Simulation summary

| crystal | system | theory | remark | log10 of the uptake rate on Mo(110) over that on bare Al2O3 (250 °C) | log10 of the uptake rate on Mo(110) over that on bare Al2O3 (400 °C) | log10 of the uptake rate on Mo(110) over that on bare Al2O3 (550 °C) |
|---|---|---|---|---|---|---|
| bare Mo(110) versus bare amorphous Al2O3 | initial uptake of MoCl5 after the inhibitor aniline (100 Pa; a layer with a one-molecule gap in each cell wherever it stays), precursor pressure at the surface 10 Pa | transition-state theory on optB88-vdW//r2SCAN+rVV10 (no better than guessing on published processes) | r2SCAN+rVV10 missed its lab check on sticking probabilities; first steps on ideal surfaces, not a film's selectivity; one patch of a glass that a learned potential made; this approach missed its lab check on selectivity; uptake on Mo(110) may be too high; uptake on bare Al2O3 may be too high | 0.0 | 0.0 | 0.3 |